Calculated properties

compound	symmetry	case	functional	result
Mg4 Se5 Zn1	R3m	-	HSE	computed direct band gap 3.06 eV; computed band gap with SOC 2.92 eV
tetragonal PbVO3	-	-	r²SCAN+U	ρ_calc 7.42 g cm⁻³; formation energy ΔE_cp relative to the most competing phases 15 meV atom⁻¹
(110)-oriented B12 Mg1 surface	Fm-3m	-	r²SCAN	work function 4.68 eV
Na1 O8 P2 Sb1	R-3	-	r²SCAN+rVV10	ΔE_f -2.15 eV/atom
CuAg	P4/nmm	(001) surface	r²SCAN	work function 4.19 eV
Ca2 Cd1 P2	Cmc21	-	r²SCAN	hole effective mass in the heaviest direction 1.55 m_0; vertical energy spacing from the valence band edge to the next band below 0.15 eV; minimum VB1–VB2 splitting over states near the VBM 0.10 eV; magnitude of the exchange splitting of the valence band edge 0.00 eV
Nb9 O25 V1	I-4	Ru on the vanadium site	r²SCAN, against HSE06's band edges	depth of the donor charge transition level from the CBM 1.11 eV; acceptor ionization energy 2.40 eV
Ag3 Cu1 Ir4 O32 S8	C2/m	-	HSE	computed band gap with SOC 3.13 eV; ρ_calc 5.02 g cm⁻³; formation energy ΔE_cp relative to the most competing phases 23 meV atom⁻¹